Computed values

Within PBEsol, NbTaAg2O6 (R-3) is found to have a mean electron mass of 0.44 m_e. A sheet of GeSb2S2Te2 (+0.8% biaxial strain in its plane) was studied in LDA (remark: doubtful), where its mean electron mass equals 0.12 m_e. AlBN2 (Pmm2) (at 2 GPa) was studied in r²SCAN+D3(BJ), where its mean electron mass equals 0.46 m_e. Within r2SCAN, B2PN (P-4m2) (-2.4% biaxial strain in the (001) plane) is found to have a mean electron mass of 0.28 m_e. Within r2SCAN, HfTiPb2O6 (P4/mmm) (at 8 GPa) (remark: doubtful) is found to have a mean electron mass of 0.77 m_e. ScCsCl4 (P4_2/nmc) (+2% biaxial strain in the (001) plane) was studied in PBEsol (remark: doubtful), where its mean electron mass equals 4.07 m_e. Within PBE+D3(BJ), Bi2Sb4SeTe8 (Cm) (+4.5% biaxial strain in the (100) plane, other dimensions held) (remark: doubtful: the gap is so narrow that the bands may be inverted) is found to have a mean electron mass of 0.12 m_e. AlScLa2O6 (P4/mmm) (at 6 GPa) was studied in PBE, where its mean electron mass equals 0.61 m_e. Within WC, Ga2BP3 (P3m1) is found to have a mean electron mass of 0.38 m_e. Within revPBE, Na2SiO3 (Cmc21) (-1.2% biaxial strain in the (010) plane) is found to have a mean electron mass of 0.48 m_e. Within GFN1-xTB (tight binding), HfSi5N8 (Pm) (remark: doubtful) is found to have a mean electron mass of 6.49 m_e. Within vdW-DF, BaTeSe (Fmmm) is found to have a mean electron mass of 0.42 m_e. Within PBE, AlScIn2O6 (Cm) (-3% uniaxial strain along [100], other dimensions held) is found to have a mean electron mass of 0.31 m_e. Within PBE, SnMg2GeO6 (R3) (+2% biaxial strain in the (11-20) plane) is found to have a mean electron mass of 0.30 m_e. Within PBEsol, yttrium tantalate (Cmmm) (remark: doubtful) is found to have a mean electron mass of 0.85 m_e. Al2GaInO6 (R3) (-1.5% uniaxial strain along [11-20]) was studied in PBE, where its mean electron mass equals 0.30 m_e.